Q: What does r2SCAN + T-matrix and Boltzmann transport give for Y on Si's site in 3C-SiC (F-43m) (charge +1, 2 unpaired electrons, no free-carrier scattering) (remark: this method missed its lab check on dopants that give free carriers; the defect's scattering is probably a little low; leaves out scattering by the defect's spin or reorientation; may not be converged in the phonon mesh)?
A: The number density of defects degrading the 300 K lattice thermal conductivity by 10% is 1.7e+18 cm^-3 and the number density of defects degrading the 300 K lattice thermal conductivity by 50% is 3.8e+19 cm^-3.